Formula & Method & Remark & Result \\
\hline
loss of one H atom from adsorbed CH₃N(CH)CH₃ to the Ru(0001) surface, leaving CH₃N(C)CH₃* and H* & harmonic transition-state theory on RPBE//rev-vdW-DF2 & - & log10 of the forward rate coefficient in s⁻¹ at 200 °C 13.0; log10 of the forward rate coefficient in s⁻¹ at 300 °C 13.1; log10 of the forward rate coefficient in s⁻¹ at 400 °C 13.1; log10 of the reverse reaction rate per site in s⁻¹ at unit coverages and 300 °C 5.6 \\
the reaction BH2OC(CH3)(CHC(CH3)(O))* → BHOC(CH3)(CHC(CH3)(O))* + H* on Cu(111) & harmonic transition-state theory on optB88-vdW//rev-vdW-DF2 & the same calculation in rev-vdW-DF2 missed its lab check on barriers & log10 of the forward rate coefficient in s⁻¹ at 200 °C 6.9; log10 of the forward rate coefficient in s⁻¹ at 300 °C 8.0; log10 of the forward rate coefficient in s⁻¹ at 400 °C 8.8; log10 of the reverse reaction rate per site in s⁻¹ at unit coverages and 300 °C 10.0; log10 of the reaction probability per incident gas molecule at 300 °C -7.4 \\
CH₂CHNH₂* → CHCHNH₂* + H* on Al/Ni-terminated NiAl(110) & harmonic transition-state theory on rev-vdW-DF2 & this method missed its lab check on barriers & log10 of the forward rate coefficient in s⁻¹ at 200 °C 6.4; log10 of the forward rate coefficient in s⁻¹ at 300 °C 7.4; log10 of the forward rate coefficient in s⁻¹ at 400 °C 8.2; log10 of the reverse reaction rate per site in s⁻¹ at unit coverages and 300 °C 7.2; log10 of the reaction probability per incident gas molecule at 300 °C -3.4 \\
loss of one F atom from adsorbed SiF₄ to the W(110) surface, leaving SiF₃* and F* & harmonic transition-state theory on rev-vdW-DF2 & this method missed its lab check on barriers; DFT didn't follow the whole path & log10 of the forward rate coefficient in s⁻¹ at 200 °C 9.8; log10 of the forward rate coefficient in s⁻¹ at 300 °C 10.2; log10 of the forward rate coefficient in s⁻¹ at 400 °C 10.4; log10 of the reverse reaction rate per site in s⁻¹ at unit coverages and 300 °C 3.3; log10 of the reaction probability per incident gas molecule at 300 °C -3.0 \\
Mo(PF)* → Mo* + PF* on the Mo(110) surface & harmonic transition-state theory on optB88-vdW//rev-vdW-DF2 & the same calculation in rev-vdW-DF2 missed its lab check on barriers & log10 of the forward rate coefficient in s⁻¹ at 200 °C 5.1; log10 of the forward rate coefficient in s⁻¹ at 300 °C 6.4; log10 of the forward rate coefficient in s⁻¹ at 400 °C 7.3; log10 of the reverse reaction rate per site in s⁻¹ at unit coverages and 300 °C 6.2 \\
surface reaction TiBr₄(ads) + AlH₃(ads) → AlH₃Br(ads) + TiBr₃(ads) on Al-terminated Al₃Ti(110) & harmonic transition-state theory on rev-vdW-DF2 & this method missed its lab check on barriers; the program warned about an electronic state & log₁₀(k1/s⁻¹), forward step, per site with θ = 1 for each adsorbed reactant, T = 200 °C 7.3; log₁₀(k1/s⁻¹), forward step, per site with θ = 1 for each adsorbed reactant, T = 300 °C 8.2; log₁₀(k1/s⁻¹), forward step, per site with θ = 1 for each adsorbed reactant, T = 400 °C 8.8; log10 of the reverse reaction rate per site in s⁻¹ at unit coverages and 300 °C 8.3 \\
dissociation of adsorbed CH₃CHCH₃ into adsorbed CH₃CCH₃ and adsorbed H on the Si-terminated (021) surface of C49-TiSi₂ (indexed with a < c < b) & harmonic transition-state theory on rev-vdW-DF2 & this method missed its lab check on barriers; the saddle has no imaginary mode on a rigid slab & log10 of the forward rate coefficient in s⁻¹ at 200 °C 2.9; log10 of the forward rate coefficient in s⁻¹ at 300 °C 4.6; log10 of the forward rate coefficient in s⁻¹ at 400 °C 5.8; log10 of the reverse reaction rate per site in s⁻¹ at unit coverages and 300 °C 9.1 \\
CH₃CO* dissociation into CH₃* and CO* on Co(0001) & harmonic transition-state theory on r2SCAN+rVV10//rev-vdW-DF2 & the same calculation in rev-vdW-DF2 missed its lab check on barriers & log10 of the forward rate coefficient in s⁻¹ at 200 °C 4.5; log10 of the forward rate coefficient in s⁻¹ at 300 °C 6.1; log10 of the forward rate coefficient in s⁻¹ at 400 °C 7.3; log10 of the reverse reaction rate per site in s⁻¹ at unit coverages and 300 °C 0.5 \\
loss of one F atom from adsorbed AlF₃ to the Rh(211) surface, leaving AlF₂* and F* & harmonic transition-state theory on optB88-vdW//rev-vdW-DF2 & the same calculation in rev-vdW-DF2 missed its lab check on barriers & log10 of the forward rate coefficient in s⁻¹ at 200 °C 5.1; log10 of the forward rate coefficient in s⁻¹ at 300 °C 6.5; log10 of the forward rate coefficient in s⁻¹ at 400 °C 7.5; log10 of the reverse reaction rate per site in s⁻¹ at unit coverages and 300 °C 11.0; log10 of the reaction probability per incident gas molecule at 300 °C 0.0 \\
the reaction IrF6* + SiCl3* → IrF5* + SiCl3F* on Si-terminated IrSi(011) (axes b < a < c) & harmonic transition-state theory on r2SCAN+rVV10//rev-vdW-DF2 & the same calculation in rev-vdW-DF2 missed its lab check on barriers; only an estimate, as no saddle converged; further bonds break past the saddle & log₁₀(k1/s⁻¹), forward step, per site with θ = 1 for each adsorbed reactant, T = 200 °C 9.5; log₁₀(k1/s⁻¹), forward step, per site with θ = 1 for each adsorbed reactant, T = 300 °C 9.9; log₁₀(k1/s⁻¹), forward step, per site with θ = 1 for each adsorbed reactant, T = 400 °C 10.2; log10 of the reverse reaction rate per site in s⁻¹ at unit coverages and 300 °C -1.1 \\
NH₂* → NH* + H* on N/Ti-terminated TiN(100) & harmonic transition-state theory on r2SCAN+rVV10//rev-vdW-DF2 & the same calculation in rev-vdW-DF2 missed its lab check on barriers & log10 of the forward rate coefficient in s⁻¹ at 200 °C -4.0; log10 of the forward rate coefficient in s⁻¹ at 300 °C -1.2; log10 of the forward rate coefficient in s⁻¹ at 400 °C 0.8; log10 of the reverse reaction rate per site in s⁻¹ at unit coverages and 300 °C 7.2 \\
fragmentation of adsorbed Al(CH₃)₂Cl into Al(CH₃)Cl and CH₃ adspecies on Al-terminated RuAl(100) & harmonic transition-state theory on optB88-vdW//rev-vdW-DF2 & the same calculation in rev-vdW-DF2 missed its lab check on barriers & log10 of the forward rate coefficient in s⁻¹ at 200 °C 4.7; log10 of the forward rate coefficient in s⁻¹ at 300 °C 6.2; log10 of the forward rate coefficient in s⁻¹ at 400 °C 7.2; log10 of the reverse reaction rate per site in s⁻¹ at unit coverages and 300 °C 7.7; log10 of the reaction probability per incident gas molecule at 300 °C 0.0 \\